| Crystal | Case | Method | Remark | Initial-state O 1s binding-energy shift (relative to its element's mean in the defect-free film) [eV] | Initial-state O 1s binding-energy shift (relative to the same atom without the defect) [eV] |
|---|---|---|---|---|---|
| amorphous mixed oxide of indium, gallium and zinc in the atomic proportions 4:2:3 | O atom (bonded to 1 In, 1 Ga and 1 Zn; 3.24 Å from the defect) at an O vacancy with one H 2.7 Å away (charge -1; as H on metal; the missing O was bonded to 1 In, 1 Ga and 1 Zn; the metals nearest to the vacant site are Zn at 1.8 Å, In at 1.8 Å, In at 2.8 Å, In at 2.9 Å and Ga at 3.1 Å) | r2SCAN | not checked against measurements; a learned potential made the glass; metals trap two of the electrons, and in HSE06 such forms are almost never as stable as charge +1; without the cell's charged background, about 0.2 eV higher per unit of positive charge; with the core hole its sign may differ | 0.02 | 0.30 |